crystal & symmetry & functional & result \\
\hline
C13H9CoNO5 & Imma & r2SCAN+rVV10 & 2p-projected electron count per N site in the occupied bands 2.2; occupied N 2p band centre relative to the VBM -8.15 eV; 1s-projected electron count per H site in the occupied bands 0.6; occupied H 1s band centre relative to the VBM -7.52 eV; 3d-projected electron count per Co site in the occupied bands 7.2; occupied Co 3d band centre relative to the VBM -2.16 eV \\
NpHgTl$_{2}$I$_{6}$ & R3, rhombohedral & r2SCAN+U & E$_{hull}$ 115 meV/atom; density ρ 5.33 g/cm^3 \\